Calculated properties

- α-cristobalite SiO<sub>2</sub>(101) with 4.9 single Si-OH groups per nm², etch step (*NH)(*O)2SiF + HF(g) + HF(g) → (*O)2SiF2···*NH2 + HF(g) (HF adding across the Si-N back bond, with a second HF as the proton's relay; NH in place of one of the site's O neighbours), periodic surface cell, 1.63 nm² in area: ωB97M-V//r2SCAN+rVV10 (remark: not checked against measurements; a better way to the gas may need less) reaction energy of the product desorption step 0.47 eV
- otherwise H-terminated Si(001)-(2×1) with nonrebonded SB steps, reaction Si2H5* + H* → SiH2* + SiH4(g) (elimination from an adsorbed fragment; the group's SiH3 leaves with the other site's H) at two neighbouring atoms of a step's edge (Si-Si2H5 and Si-H), slab model with a 4.73 nm² lateral cell: rev-vdW-DF2//r2SCAN+rVV10 (remark: not checked against measurements; includes a rearrangement after desorption) E<sub>des</sub> (product) -1.16 eV